Formula, Space group, System, lab value, Functional, Remark, Result
GaS, R-3m, under 4 GPa, -, rSCAN, -, direction-averaged hole mass mh (harmonic mean) 0.377 m_0
MgCd2ZnTe4, Pmm2, -, -, AM05, -, direction-averaged hole mass mh (harmonic mean) 0.251 m_0
CsMg4SbAs2, P4/mmm, -, -, DFT (LDA), -, direction-averaged hole mass mh (harmonic mean) 0.392 m_0; G_Hill 20.93 GPa; polycrystalline Young's modulus (Hill) 51.71 GPa; second-order elastic constant C11 79.40 GPa; second-order elastic constant C12 17.53 GPa
B4P3As, I-42m, -, -, DFT (LDA), -, direction-averaged hole mass mh (harmonic mean) 0.276 m_0
WMo2Se6, P-6m2, +1.5% biaxial strain in the (0001) plane, -, rev-vdW-DF2, -, direction-averaged hole mass mh (harmonic mean) 1.012 m_0; E_strained − E_unstrained 5.839 meV per atom; mean in-plane stress σ∥ (positive = tensile) 2.984 GPa
Ag3TlHfS4, P-43m, -, -, BLYP, -, direction-averaged hole mass mh (harmonic mean) 0.928 m_0; G_Hill 7.58 GPa; polycrystalline Young's modulus (Hill) 20.71 GPa; second-order elastic constant C11 44.11 GPa; second-order elastic constant C12 16.68 GPa
ordered AlP0.5As0.5, Pmn2_1, -, -, OFR2, -, direction-averaged hole mass mh (harmonic mean) 0.396 m_0
NaBaPbNbO6, F-43m, -, -, DFT-HSE06, doubtful, direction-averaged hole mass mh (harmonic mean) 1.451 m_0
CdZn5Se4Te2, P31m, +0.8% isotropic strain within the (0001) plane, -, GLLB-SC, -, direction-averaged hole mass mh (harmonic mean) 0.281 m_0
BeCdGe2P4, I-4, -, -, DFT-PBEsol, -, direction-averaged hole mass mh (harmonic mean) 0.221 m_0
HfSiO4, I4_1/amd, uniaxial [001] strain of -1%, -, GLLB-SC, -, direction-averaged hole mass mh (harmonic mean) 2.560 m_0
NbVO5, Cc, -, -, DFT-PBEsol, -, direction-averaged hole mass mh (harmonic mean) 2.684 m_0
CdGeCl6, R-3, -, -, DFT-PBEsol, doubtful, direction-averaged hole mass mh (harmonic mean) 1.800 m_0
wurtzite CdTe, -, +0.8% isotropic strain within the (10-10) plane, "unstrained CdTe (zincblende, F-43m): hole mass 0.66 m_e", DFT-PBEsol, -, direction-averaged hole mass mh (harmonic mean) 0.172 m_0; E_strained − E_unstrained 0.750 meV per atom; mean in-plane stress σ∥ (positive = tensile) 0.505 GPa
Tl3WO3F3, R3, under 8 GPa, -, TASK, -, direction-averaged hole mass mh (harmonic mean) 1.761 m_0
Cd2Be4Se3S3, P1, -, -, DFT-PBEsol, -, direction-averaged hole mass mh (harmonic mean) 0.426 m_0